Computed values

low-cristobalite SiO2(101) (single-silanol coverage: 4.9 nm⁻²), band of the bend of OH bonded to Mg and Si (the higher in wavenumber of 2 such; one mode per cell) at the reacting site after the step Mg-O-H* + HfCl4 → Mg-O-HfCl3* + HCl (earlier: MgCp2 binds at O-H and loses Cp as CpH, then H2O replaces the grafted group's Cp with OH, releasing CpH), cell area 1.6 nm² | DFT (PBEsol) (remark: such values missed their lab check in r2SCAN+rVV10; the product may have lower forms) | harmonic frequency ω: 1058 cm-1
wurtzite aluminum nitride, Ga substitutional on Al next to a Ti substitutional on Al, charge 0, spin 1/2, about C1 symmetry, nucleus: Ti with 4 N at 1.96 to 2.05 Å, part of the defect and with the most spin | r2SCAN on HSE06 geometries (remark: transition-metal guests' couplings missed their lab check; the orbital term is left out, and may be large; in a test radical the isotropic part was over 25% off the all-electron value) | axial component of the ⁴⁷Ti hyperfine tensor, (A∥ − a_iso)/2: 13.7 MHz